| Compound | System | Method | Remark | Transition-state energy of a proton's move on adsorption (relative to the separated reactants) [eV] |
|---|---|---|---|---|
| amorphous HfO2 surface with an OH density of 6.7 nm⁻² | reaction SiPh(OMe)3 → SiPh(OMe)2* + OMe* (SiPh(OMe)3 = trimethoxy(phenyl)silane), 1.19 nm² cell | optB88-vdW//r²SCAN+rVV10 | r2SCAN+rVV10 missed its lab check on barriers; a lower path may exist; a proton moves first, over the path's highest saddle; one patch of a glass that a learned potential made | -1.14 |
| AlN(0001) with three NH2 and one NH3 per four surface Al atoms | reaction N-H* + MoCl5 → N-MoCl4* + HCl, 1.00 nm² cell | optB88-vdW//r²SCAN+rVV10 | r2SCAN+rVV10 missed its lab check on barriers; a lower path may exist; a proton moves first, over the path's highest saddle; the polar slab has an unscreened field | -0.22 |
| amorphous Ta2O5 surface with an OH density of 4.7 nm⁻² | reaction O-H* + MoO2Cl2 → O-MoOCl2(OH)*, 1.27 nm² cell | r²SCAN+rVV10 | this method missed its lab check on barriers; a lower path may exist; a proton moves first, over the path's highest saddle; one patch of a glass that a learned potential made; the slab has a lower form | -1.11 |